DFT results

In experiments on ZnWO4 (P2/c), the density is 7.87 g/cm³. When ZnWO4 (P2/c) is calculated with r2SCAN, the density is 7.91 g/cm³, the energy above competing phases is -54 meV/atom and the cohesive energy is 5.61 eV/atom.
When ZrRuSb (F-43m) is calculated with r2SCAN+rVV10, the density is 8.36 g/cm³, the energy above competing phases is 79 meV/atom, the cohesive energy is 5.81 eV/atom and the states at Fermi level is 1.31 per eV per atom.
When Ga₂Al₂SeS₅ (Pc, No. 7) is calculated with optB86b-vdW, the density is 3.25 g/cm³ and the energy above competing phases is 28 meV/atom.
We ran r2SCAN on Th2Rh2Pb (Cmmm) and found that its density is 11.98 g/cm³, its cohesive energy is 5.97 eV/atom and its states at Fermi level is 0.501 per eV per atom.
As measured, Cd(IO3)2 (phase not stated) has a density of 6.43 g/cm³ (298 K). We ran r2SCAN on Cd(IO₃)₂ (C2/c, No. 15) and found that its density is 5.64 g/cm³, its energy above competing phases is 34 meV/atom and its cohesive energy is 2.85 eV/atom.
We ran r2SCAN on NaYO₂ (R-3m, No. 166) and found that its density is 4.34 g/cm³, its energy above competing phases is 10 meV/atom and its cohesive energy is 5.76 eV/atom.
When SrZnF₄ (Cmc2₁, No. 36) is calculated with r2SCAN, the density is 4.64 g/cm³, the energy above competing phases is 15 meV/atom and the cohesive energy is 4.53 eV/atom.
We ran r2SCAN on Au₂TlP₂ (Cmcm, No. 63) and found that its density is 10.33 g/cm³, its energy above competing phases is -59 meV/atom, its cohesive energy is 3.33 eV/atom and its states at Fermi level is 0.29 per eV per atom.
We ran r2SCAN+rVV10 on CuScS2 (P2/m) and found that its density is 4.00 g/cm³, its energy above competing phases is -26 meV/atom and its cohesive energy is 5.13 eV/atom.
In the lab, LuSF (hexagonal β, P63/mmc) shows a density of 6.73 g/cm³ (X-ray density). We ran r2SCAN on LuSF (P-3m1, No. 164) and found that its density is 6.83 g/cm³, its energy above competing phases is 15 meV/atom and its cohesive energy is 5.95 eV/atom.
We ran r2SCAN on ReRh₂Ir (Cmcm, No. 63) and found that its density is 17.35 g/cm³, its energy above competing phases is 59 meV/atom, its cohesive energy is 6.51 eV/atom and its states at Fermi level is 0.94 per eV per atom.
When ZrCu2Zn (Fm-3m) is calculated with PBE, the density is 7.83 g/cm³, the energy above competing phases is -22 meV/atom, the cohesive energy is 3.82 eV/atom and the states at Fermi level is 0.34 per eV per atom.